Computed values

With LAK on r²SCAN geometries, we obtain for bulk Ge (Fd-3m) containing C_Ge defects at a site fraction of 0.463% (2.0×10²⁰ cm⁻³) (periodic arrangement of neutral dopant atoms, undoped bulk r2SCAN cell dimensions, without spin-orbit coupling, E_CBM evaluated at L) (remark: not checked against measurements) an energy of the Γ valley above the CBM (undoped) of 0.032 eV, a doping shift ΔE_Γ − ΔE_c of the CB valley at Γ relative to the band edge of -0.176 eV, a Δ-valley energy at 0.81 Γ–X relative to the CBM (undoped) of 0.301 eV and a dopant-induced change in the offset from the band edge of the conduction valley at 0.81 of the Γ–X line of 0.025 eV.
Calculations on bulk Ge (Fd-3m) containing Te_Ge defects at a site fraction of 1.56% (6.8×10²⁰ cm⁻³) (periodic arrangement of neutral dopant atoms, undoped bulk r2SCAN cell dimensions, without spin-orbit coupling, E_CBM evaluated at L) with LAK on r²SCAN geometries (remark: not checked against measurements) yield an energy of the Γ valley above the CBM (undoped) of 0.032 eV, a doping shift ΔE_Γ − ΔE_c of the CB valley at Γ relative to the band edge of 0.029 eV, a Δ-valley energy at 0.81 Γ–X relative to the CBM (undoped) of 0.301 eV and a dopant-induced change in the offset from the band edge of the conduction valley at 0.81 of the Γ–X line of -0.085 eV.
With DFT-r2SCAN, we obtain for Ge (Fd-3m) with Sb on 0.781% of the Ge sites (3.4×10²⁰ cm⁻³) (periodic array of neutral dopants, at the undoped r2SCAN lattice, no spin-orbit coupling, conduction band edge taken at L) (remark: not checked against measurements) an energy of the Γ valley above the CBM (undoped) of -0.062 eV, a doping shift ΔE_Γ − ΔE_c of the CB valley at Γ relative to the band edge of 0.011 eV, a Δ-valley energy at 0.81 Γ–X relative to the CBM (undoped) of 0.346 eV and a dopant-induced change in the offset from the band edge of the conduction valley at 0.81 of the Γ–X line of -0.009 eV.
Calculations on bulk Ge (Fd-3m) containing In_Ge defects at a site fraction of 0.781% (3.4×10²⁰ cm⁻³) (periodic arrangement of neutral dopant atoms, undoped bulk r2SCAN cell dimensions, without spin-orbit coupling, E_CBM evaluated at L) with LAK on r²SCAN geometries (remark: not checked against measurements) yield an energy of the Γ valley above the CBM (undoped) of 0.032 eV, a doping shift ΔE_Γ − ΔE_c of the CB valley at Γ relative to the band edge of -0.003 eV, a Δ-valley energy at 0.81 Γ–X relative to the CBM (undoped) of 0.300 eV and a dopant-induced change in the offset from the band edge of the conduction valley at 0.81 of the Γ–X line of -0.001 eV.